DFT results

second intermediate of aqueous Si-Sn bond oxidation by H₂O₂ in the SiGeSn cluster model SiH₂(OH)-SnH₃, 3 further explicit waters, etchant at 1 mol/L, multistep oxidation; at this point: adduct; ωB97M-V/SMD//B3LYP-D4; Si-Sn Wiberg bond order (bond to the leaving group): 0.94; q_IAO(central Si): 0.74 e; intrinsic atomic orbital (IAO) charge of the departing tin: 0.49 e